First-principles data

Q: What does r²SCAN give for an O atom (neighbours Zn at 1.86 Å (which has 4 O), Zn at 1.90 Å (4 O), Zn at 1.92 Å (4 O); 3.65 Å from the defect) at interstitial H (charge -1; as H on metal; nearest metals Zn at 1.7 Å, Zn at 1.7 Å, Zn at 2.5 Å, Zn at 2.7 Å and Zn at 2.8 Å) in a-In-Zn-O (cation ratio In:Zn = 1:3) (remark: not checked against measurements; a learned potential made the glass; usually not the lowest form at this charge; without the cell's charged background, about 0.2 eV higher per unit of positive charge; with the core hole its sign may differ)?
A: The initial-state contribution to the O 1s binding energy shift from the average over O atoms in the defect-free film is -0.99 eV and the O 1s binding energy shift in the initial-state approximation, relative to the same atom without the defect is -0.63 eV.

Q: What does r²SCAN give for an O atom (bonded to 1 In, 1 Ga and 2 Zn; 3.90 Å from the defect) at interstitial H (charge -1; as a hydroxyl; nearest metals Ga at 2.6 Å, Zn at 2.6 Å, Zn at 2.8 Å, In at 2.9 Å and In at 3.1 Å) in amorphous InGaZnO4 (remark: not checked against measurements; a learned potential made the glass; metals trap two of the electrons, and in HSE06 such forms are almost never as stable as charge +1; without the cell's charged background, about 0.2 eV higher per unit of positive charge; with the core hole its sign may differ)?
A: The initial-state contribution to the O 1s binding energy shift from the average over O atoms in the defect-free film is -0.33 eV and the O 1s binding energy shift in the initial-state approximation, relative to the same atom without the defect is -0.08 eV.

Task: estimate the r²SCAN result for an O atom (bonded to 1 Ga and 3 Zn; 3.93 Å from the defect) at interstitial H (charge +1; as a hydroxyl; nearest metals Ga at 2.4 Å, Zn at 2.4 Å, Zn at 2.6 Å, Ga at 3.2 Å and Zn at 3.4 Å) in amorphous indium gallium zinc oxide with an atomic ratio of In:Ga:Zn = 1:3:6 (remark: not checked against measurements; a learned potential made the glass; without the cell's charged background, about 0.2 eV higher per unit of positive charge; with the core hole its sign may differ).
Answer: initial-state contribution to the O 1s binding energy shift from the average over O atoms in the defect-free film 0.63 eV and O 1s binding energy shift in the initial-state approximation, relative to the same atom without the defect 0.54 eV

Task: estimate the r²SCAN result for an O atom (bonded to 3 In and 1 Zn; 3.97 Å from the defect) at an O vacancy holding two H (charge +2; as one H on metal and a hydroxyl; the missing O was bonded to 2 In, 1 Ga and 1 Zn; nearest metals In at 1.6 Å, Ga at 2.4 Å, In at 2.5 Å, Zn at 2.8 Å and In at 3.7 Å) in amorphous indium gallium zinc oxide with an atomic ratio of In:Ga:Zn = 4:1:1 (remark: not checked against measurements; a learned potential made the glass; without the cell's charged background, about 0.2 eV higher per unit of positive charge; with the core hole its sign may differ).
Answer: initial-state contribution to the O 1s binding energy shift from the average over O atoms in the defect-free film -0.20 eV and O 1s binding energy shift in the initial-state approximation, relative to the same atom without the defect -0.24 eV

Q: What does r²SCAN give for an O atom (bonded to 4 In; 3.47 Å from the defect) at interstitial H (charge +1; as a hydroxyl; nearest metals Zn at 2.2 Å, Zn at 2.5 Å, Zn at 2.5 Å, In at 2.7 Å and Zn at 3.1 Å) in amorphous indium gallium zinc oxide with an atomic ratio of In:Ga:Zn = 1:1:2 (remark: not checked against measurements; a learned potential made the glass; without the cell's charged background, about 0.2 eV higher per unit of positive charge; with the core hole its sign may differ)?
A: The initial-state contribution to the O 1s binding energy shift from the average over O atoms in the defect-free film is 0.27 eV and the O 1s binding energy shift in the initial-state approximation, relative to the same atom without the defect is 0.14 eV.

Q: What does r²SCAN give for an O atom (bonded to 2 In and 1 Ga; 3.36 Å from the defect) at an O vacancy holding one H (charge +1; as H on metal; the missing O was bonded to 3 In; nearest metals In at 2.1 Å, In at 2.1 Å, In at 2.6 Å, In at 3.3 Å and Zn at 3.5 Å) in amorphous indium gallium zinc oxide with an atomic ratio of In:Ga:Zn = 2:1:2 (remark: not checked against measurements; a learned potential made the glass; without the cell's charged background, about 0.2 eV higher per unit of positive charge; with the core hole its sign may differ)?
A: The initial-state contribution to the O 1s binding energy shift from the average over O atoms in the defect-free film is 0.11 eV and the O 1s binding energy shift in the initial-state approximation, relative to the same atom without the defect is 0.21 eV.

Task: estimate the r²SCAN result for an O atom (bonded to 3 In; 3.03 Å from the defect) at interstitial H (charge +1; as a hydroxyl; nearest metals In at 2.7 Å, In at 2.7 Å, In at 2.7 Å, In at 2.8 Å and In at 2.9 Å) in a-In₂O₃ (remark: not checked against measurements; a learned potential made the glass; without the cell's charged background, about 0.2 eV higher per unit of positive charge; with the core hole its sign may differ).
Answer: initial-state contribution to the O 1s binding energy shift from the average over O atoms in the defect-free film 0.10 eV and O 1s binding energy shift in the initial-state approximation, relative to the same atom without the defect 0.07 eV

Q: What does r²SCAN give for an O atom (bonded to 3 Ga; 3.67 Å from the defect) at an O vacancy (charge +2; the missing O was bonded to 3 Ga; nearest metals Ga at 2.2 Å, Ga at 2.2 Å, Ga at 2.8 Å, Ga at 3.3 Å and Zn at 3.4 Å) in a-Ga-Zn-O (cation ratio Ga:Zn = 2:1) (remark: not checked against measurements; a learned potential made the glass; includes a lasting rearrangement of the glass; without the cell's charged background, about 0.2 eV higher per unit of positive charge; with the core hole its sign may differ)?
A: The initial-state contribution to the O 1s binding energy shift from the average over O atoms in the defect-free film is 0.28 eV and the O 1s binding energy shift in the initial-state approximation, relative to the same atom without the defect is -0.29 eV.